Calculated properties

LAK on r²SCAN geometries predicts that an O atom (bonded to 2 In and 2 Zn; 3.18 Å from the defect) at an O vacancy holding one H (charge -1; as H on metal; the missing O was bonded to 3 In and 1 Zn; nearest metals In at 1.7 Å, Zn at 2.0 Å, Zn at 2.2 Å, Zn at 2.7 Å and Zn at 3.0 Å) in non-crystalline In-Zn oxide of metal composition In:Zn = 1:3 (remark: such values missed their lab check; a learned potential made the glass; it may ionize in a larger cell; metals trap two of the electrons, and in HSE06 such forms are almost never as stable as charge +1) has a quadrupole coupling C_Q of ¹⁷O of 2.96 MHz.
r²SCAN + Boltzmann transport with electron-phonon scattering predicts that cubic lithium gold germanide Li₂AuGe (F4̄3m) (remark: this method missed its lab check) has a phonon-limited resistivity at 295 K of 12.7 μΩ cm and an electron mean free path at 295 K, as ρλ over the phonon-limited resistivity of 8.64 nm.
PBEsol on HSE06 geometries gives a silicon-on-hafnium substitution complexed with a nitrogen-on-oxygen substitution in monoclinic HfO₂ (P2₁/c) (charge 0, spin 1/2, on the O site with 4 Hf at a mean 2.20 Å, about C1 symmetry, nucleus: O with 3 Hf at 2.06 to 2.15 Å, 2.39 Å from the atom with the most spin) (remark: this charge is never the stable one) an isotropic ¹⁷O hyperfine coupling a of -41.4 MHz, an axial ¹⁷O hyperfine coupling b (A∥ = a + 2b) of -30.5 MHz, a quadrupole coupling eQVzz/h of ¹⁷O of -1.84 MHz and a net spin on the atom (in its Voronoi cell) of 0.192 electrons.
r²SCAN with half a core hole gives an O atom (neighbours In at 2.01 Å (which has 5 O), In at 2.07 Å (5 O), In at 2.08 Å (6 O); 2.83 Å from the defect) at an O vacancy (charge 0; the missing O was bonded to 3 In; nearest metals In at 1.7 Å, In at 1.8 Å, In at 2.2 Å, In at 3.2 Å and Ga at 3.6 Å) in non-crystalline In–Ga–Zn oxide with [In]:[Ga]:[Zn] = 3:1:1 (1 eV broadening, energy scale calibrated to ZnO's measured peak) (remark: not checked against measurements; a learned potential made the glass) a peak cross-section of the O K-edge absorption (1st of 3 peaks) of 0.89 Mb, a peak cross-section of the O K-edge absorption (2nd of 3 peaks) of 0.78 Mb and a peak cross-section of the O K-edge absorption (3rd of 3 peaks) of 0.89 Mb.